{"compound": "K + Ru system (two neutral atoms in free space)", "system": "lowest electronic state found, spin-unrestricted", "method": "scalar-relativistic r²SCAN", "number of unpaired electrons (n_α − n_β) at r = 0.25 Å": 3, "number of unpaired electrons (n_α − n_β) at r = 0.3 Å": 3, "number of unpaired electrons (n_α − n_β) at r = 0.35 Å": 3, "number of unpaired electrons (n_α − n_β) at r = 0.4 Å": 1, "number of unpaired electrons (n_α − n_β) at r = 0.45 Å": 1, "number of unpaired electrons (n_α − n_β) at r = 0.5 Å": 1}
{"compound": "low-density non-crystalline InGaZnO4 (mass density 5.24 g/cm³)", "system": "Ga atom (neighbours O at 1.78 and 1.91 Å; H at 1.71 Å; nearest metal Ga at 2.96 Å; 1.69 Å from the defect) with the most spin in its sphere at an O vacancy holding one H (charge 0; as H on metal; the missing O was bonded to 2 Ga and 1 Zn; nearest metals Ga at 1.7 Å, Ga at 1.8 Å, Zn at 3.1 Å, Zn at 3.4 Å and In at 3.8 Å)", "method": "HSE06 on r²SCAN geometries", "remark": "not checked against measurements; a learned potential made the glass; this method's Ga and In couplings were 30 to 70% too small in two measured radicals; the isotropic part lacks core polarization; this form is never the stable one in HSE06", "A_iso(⁶⁹Ga) [MHz]": 1933, "smallest-magnitude ⁶⁹Ga A-tensor principal value [MHz]": 1858, "intermediate-magnitude ⁶⁹Ga A-tensor principal component [MHz]": 1862, "largest-magnitude ⁶⁹Ga A-tensor principal component [MHz]": 2080}
{"compound": "dissociation of H from adsorbed SiHOC(CH3)(CHC(CH3)(O)), leaving SiOC(CH3)(CHC(CH3)(O))* with H* also adsorbed, at Ru(10-15)", "method": "harmonic transition-state theory on r²SCAN+rVV10//rev-vdW-DF2", "remark": "the same calculation in rev-vdW-DF2 missed its lab check on barriers; a bond is so stretched that an adsorbate may be little more than its pieces", "log10(k_f/s⁻¹) at 200 °C": 11.2, "log10(k_f/s⁻¹) at 300 °C": 11.5, "log10(k_f/s⁻¹) at 400 °C": 11.8}
{"compound": "platinum", "space_group": "Fm-3m", "system": "free-standing (100) nanofilm (thickness 1.76 nm), 9 atomic layers, 300 K, current along [011]", "method": "PBEsol", "remark": "not checked against measurements", "G_ball/W [G₀/nm]": 37.6, "area-normalized ballistic conductance [×10¹⁵ S/m²]": 1.65, "ballistic conductance per unit area normalised by its bulk value": 0.773, "fraction of bulk conductivity at the same constant scattering time": 0.563}
{"compound": "amorphous phase of In-Ga-Zn-O with 2:1:1 cation stoichiometry", "system": "O atom (bonded to 2 In and 1 Zn at 2.00 to 2.11 Å), defect-free, quenched sample 1", "method": "r2SCAN", "remark": "such values missed their lab check; a learned potential made the glass; the sign means little, as η is near 1", "nuclear quadrupole coupling constant C_Q of ¹⁷O [MHz]": -2.66, "electric field gradient asymmetry parameter": 0.91}
{"compound": "the gas-phase dissociative ionization e⁻ + SiMe3(NEt2) → SiMe2(NEt2)⁺ + CH3 + 2 e⁻", "method": "B2GP-PLYP-D3(BJ)//ωB97X-D3(BJ)", "remark": "not checked against measurements", "thermochemical onset at 0 K [eV]": 9.01}
{"compound": "cyclo[CCHCHCHCHCH]* -> CHCHCHCHCCH* on N/Ti-terminated TiN(100)", "method": "rev-vdW-DF2", "remark": "not checked against measurements", "surface reaction energy ΔE, each adsorbate in its own cell [eV]": 2.03}
{"compound": "ferroelectric o-phase (Pca21) Hf0.5Zr0.5O2 (001) layer between two grounded Mo (110) contacts", "system": "8 cation planes thick, ordered alloy, bcc Mo strained to fit the film, abrupt single-domain model, polarization counted from cubic fluorite, with 1/2 O removed and 1/2 F added for each outermost cation at its top interface, polarized toward the top interface", "method": "PBEsol with a finer k-mesh on r²SCAN+rVV10 geometries", "remark": "not checked against measurements; includes any change in the interface's reconstruction", "energy change from the stoichiometric interface (relative to O2 and F2 at 0 K, uncorrected) [eV per O replaced]": 0.28}
{"compound": "β-Si3N4(0001) (surface coverage per nm²: 6.0 Cl, 6.0 NH)", "system": "aniline adsorbed, 1.50 nm² cell", "method": "transition-state theory on r²SCAN+rVV10", "remark": "not checked against measurements", "log10 of the molecular desorption rate constant in s⁻¹ at 150 °C": 12.8}
{"compound": "gas-phase dissociative electron attachment e⁻ + GaCl3(SMe2) → GaCl2(SMe2)⁻ + Cl", "method": "ωB97M-V//ωB97X-D3(BJ)", "remark": "not checked against measurements", "thermochemical onset at 0 K [eV]": 1.82}
{"compound": "aluminum-terminated C2/m Al8Mo3(100) with an atomically flat, uncontaminated surface", "system": "cut with its top layer 0.37 Å above the next (Al) layer, termination variant 1, primitive surface cell, cell with β = 101°", "method": "LAK + Boltzmann transport", "remark": "the same calculation in r2SCAN missed its lab check on pure metals", "complement of the specularity parameter, 1 - p (0 for specular scattering)": 0.156, "surface-scattering contribution to the resistivity–thickness product per surface, thick-film limit, averaged over current directions [μΩ cm nm]": 195.69, "dρ/d(1/t) per surface in the thick-film limit, J ∥ [010] [μΩ cm nm]": 129.48, "dρ/d(1/t) per surface in the thick-film limit, J ∥ [001] [μΩ cm nm]": 258.82, "complement of the specularity parameter, 1 - p, before structural relaxation (0 for specular scattering)": 0.162, "fully diffuse value of one surface's contribution to (ρ − ρ_0)d in a thick film [μΩ cm nm]": 1254.52}
{"compound": "elementary step SiHCl3* + * → SiCl3* + H* on tetragonal WSi2(112) with Si termination", "method": "optB88-vdW//rev-vdW-DF2", "remark": "the same calculation in rev-vdW-DF2 missed its lab check", "forward barrier E_a,fwd, referenced to the adsorbed reactant [eV]": 0.51, "transition-state energy relative to the gas-phase reactant [eV]": 0.01}
{"compound": "SiO2(101) (α-cristobalite, single SiOH: 4.9 nm⁻²)", "system": "N atom (in C8H26N4Zr; bonded to H, 2 C and Zr) of reacted Zr(NMe2)4 (turned into C8H26N4Zr (with H2 from the slab, on O)), coverage 0.61 per nm²", "method": "r²SCAN+rVV10", "remark": "other products may be lower", "bond length d(N-H) [Å]": 1.02, "shortest N–C bond length [Å]": 1.47, "maximum N–C bond length [Å]": 1.48, "bond length d(N-Zr) [Å]": 2.45, "height above the topmost non-hydrogen atom of the adsorbate-free surface [Å]": 1.3}
{"compound": "CH2OH* → HCHO* + H* on C49 TiSi2(021) (Si-terminated, a < c < b setting)", "method": "optB88-vdW//rev-vdW-DF2", "remark": "the same calculation in rev-vdW-DF2 missed its lab check", "forward barrier E_a,fwd, referenced to the adsorbed reactant [eV]": 0.71}
{"compound": "ZrGa2-type Al2Ti", "system": "with the a axis shorter than b", "method": "PBEsol", "remark": "not checked against measurements", "ballistic conductance per unit area across the (111) plane [×10¹⁵ S/m²]": 0.423, "⟨G/A⟩ in the ballistic limit, averaged over all plane normals [×10¹⁵ S/m²]": 0.401}
{"compound": "vapor-phase SiH4 addition to MoO2I2 producing MoH(O)(SiH3O)I2", "method": "transition-state theory with Eckart tunneling on ωB97M-V//ωB97X-D3(BJ)", "remark": "not checked against measurements; may be far slower at low pressure", "log10 of the bimolecular rate constant in cm³/(molecule·s) at 100 °C (high-pressure limit)": -25.6, "log10 of the bimolecular rate constant in cm³/(molecule·s) at 200 °C (high-pressure limit)": -23.0, "log10 of the bimolecular rate constant in cm³/(molecule·s) at 300 °C (high-pressure limit)": -21.3, "log10 of the bimolecular rate constant in cm³/(molecule·s) at 400 °C (high-pressure limit)": -20.1}